{"compound": "(001)-oriented FeMoSi₂ surface", "space_group": "P2₁", "system": "9.4 Å thick film", "method": "DFT-PBEsol", "average nearest-neighbour interatomic distance [angstrom]": 2.351, "height difference between the highest and lowest nuclei in the film [angstrom]": 8.006, "min. internuclear distance [angstrom]": 2.280}